When Cr on Hf's site in HfZrO4 (space group Pc) (net spin 1 μB at charge +1 and 2 μB at charge 0) is calculated with HISS (remark: the host also self-traps holes; such barriers missed their lab check, and real ones can be far lower), the classical thermal barrier for hole capture from the 1D configuration-coordinate model, starting charge state 0 is 0.00 eV and the Marcus barrier for valence-band hole capture by the 0 charge state is 0.00 eV. We ran r2SCAN on C replacing N adjacent to the H interstitial (C_N–H_i) in β-Si3N4 (space group P63/m) (3-coordinate N site, mean N–Si bond length 1.73 Å, spin-only moments 0 μB (charge +2) and 1 μB (charge +1), charge +1 in a higher-lying local minimum) (remark: one charge is never the lowest (negative U); the pair isn't bound at some charges; one charge would lose its carrier to a band; such barriers missed their lab check, and real ones can be far lower) and found that its classical thermal barrier for electron capture from the 1D configuration-coordinate model, starting charge state +2 is 2.06 eV and its classical thermal barrier for hole capture from the 1D configuration-coordinate model, starting charge state +1 is 0.77 eV. We ran HISS on a vacancy of Ga next to interstitial H in beta-Ga2O3 (space group C2/m) (on the Ga site with 4 O neighbours at a mean 1.84 Å, net spin 1 μB at charge +1 and 2 μB at charge 0, in a metastable form at charge +1) (remark: may be a broken-symmetry spin state; one charge is never the lowest (negative U); the spin is unsure; the host also self-traps holes; from an extrapolated curve; such barriers missed their lab check, and real ones can be far lower) and found that its classical thermal barrier for hole capture from the 1D configuration-coordinate model, starting charge state 0 is 0.00 eV. When Mg replacing Hf adjacent to an O-site vacancy (Mg_Hf–V_O) in monoclinic HfO2 (at the O site with 3 Hf neighbors (average distance 2.08 Å), spin moment 1 μB in the +1 charge state and 0 μB in the 0 charge state) is calculated with HISS (remark: one charge is never the lowest (negative U); the host also self-traps holes; such barriers missed their lab check, and real ones can be far lower), the classical thermal barrier for hole capture from the 1D configuration-coordinate model, starting charge state 0 is 0.01 eV and the Marcus barrier for valence-band hole capture by the 0 charge state is 0.01 eV. When the W interstitial (W_i) in GaAs (overall spin moment 3 μB when the defect charge is +3, 2 μB when it is +2) is calculated with HSE06 (remark: from an extrapolated curve; such barriers missed their lab check, and real ones can be far lower), the classical thermal barrier for electron capture from the 1D configuration-coordinate model, starting charge state +3 is 1.69 eV. When B replacing Be (B_Be) in wurtzite BeO (overall spin moment 0 μB when the defect charge is +1, 1 μB when it is 0) is calculated with DD-r2SCAN (remark: one charge is never the lowest (negative U); one vibration describes it poorly; from an extrapolated curve; such barriers missed their lab check, and real ones can be far lower), the classical thermal barrier for electron capture from the 1D configuration-coordinate model, starting charge state +1 is 0.27 eV, the Marcus barrier for electron capture in charge state +1 is 0.15 eV and the Marcus barrier for valence-band hole capture by the 0 charge state is 1.71 eV. We ran DD-r2SCAN on interstitial O in hexagonal La2O3 (space group P-3m1) (net spin 1 μB at charge -1 and 0 μB at charge -2) (remark: one charge is never the lowest (negative U); the carrier changes its orbital on the way; such barriers missed their lab check, and real ones can be far lower) and found that its classical thermal barrier for electron capture from the 1D configuration-coordinate model, starting charge state -1 is 1.03 eV and its Marcus barrier for electron capture in charge state -1 is 1.20 eV. We ran HSE06 on Cl replacing C adjacent to a Si-site vacancy (Cl_C–V_Si) in 4H-SiC (hk configuration, Si(h) and C(k) sites, total magnetic moment 1 μ_B for q = +2 and 2 μ_B for q = +1) (remark: the spin is unsure; may be a broken-symmetry spin state; such barriers missed their lab check, and real ones can be far lower) and found that its classical thermal barrier for hole capture from the 1D configuration-coordinate model, starting charge state +1 is 0.29 eV and its Marcus barrier for valence-band hole capture by the +1 charge state is 0.29 eV. When the Mo interstitial (Mo_i) in α-Al2O3 (space group R-3c) (overall spin moment 2 μB when the defect charge is +4, 3 μB when it is +3) is calculated with HSE06 (remark: the same atoms are lower as another defect; an unsure charge correction; from an extrapolated curve; such barriers missed their lab check, and real ones can be far lower), the classical thermal barrier for hole capture from the 1D configuration-coordinate model, starting charge state +3 is 0.03 eV. When Al replacing Ga adjacent to the F interstitial (Al_Ga–F_i) in InGaZnO4 (space group P2/m) (no cation disorder, net spin moment per supercell 3 μB in charge state +2 and 2 μB in charge state +1) is calculated with DD-r2SCAN (remark: the same atoms are lower as another defect; from an extrapolated curve; such barriers missed their lab check, and real ones can be far lower), the classical thermal barrier for electron capture from the 1D configuration-coordinate model, starting charge state +2 is 0.68 eV, the Marcus barrier for electron capture in charge state +2 is 0.85 eV, the classical thermal barrier for hole capture from the 1D configuration-coordinate model, starting charge state +1 is 0.06 eV and the Marcus barrier for valence-band hole capture by the +1 charge state is 0.08 eV. When substitutional In adjacent to the Fe interstitial (In_Si–Fe_i) in Si (overall spin moment 4 μB when the defect charge is +1, 3 μB when it is 0) is calculated with HISS (remark: from an extrapolated curve; such barriers missed their lab check, and real ones can be far lower), the classical thermal barrier for hole capture from the 1D configuration-coordinate model, starting charge state 0 is 0.11 eV. When Ni replacing Mg (Ni_Mg) in MgO (overall spin moment 2 μB when the defect charge is 0, 1 μB when it is -1) is calculated with HISS (remark: such barriers missed their lab check, and real ones can be far lower), the classical thermal barrier for electron capture from the 1D configuration-coordinate model, starting charge state 0 is 0.01 eV and the Marcus barrier for electron capture in charge state 0 is 0.01 eV.